DFT results

* La2Cu3Ga4Ge (P-4m2), neutral Ge-on-Cu antisite (4-fold site), 40-atom cell: HSE06 hybrid DFT density of states N(E) averaged over approximately E_F ± 0.4 eV 0.294 states/eV per atom
* HfZr6N7 (I4/mmm), O substituting for N (site 2 of 4), 7.14% O: HSE06 hybrid DFT density of states N(E) averaged over approximately E_F ± 0.4 eV 0.287 states/eV per atom
* CuPt₇ (Fm3̄m, No. 225), Re substitutional on Pt (next to 12 Pt), sublattice concentration 1/28: r2SCAN meta-GGA density of states N(E) averaged over approximately E_F ± 0.4 eV 0.991 states/eV per atom
* MgSc2CSb (P4/mmm): MS-PBEl density of states N(E) averaged over approximately E_F ± 0.4 eV 0.445 states/eV per atom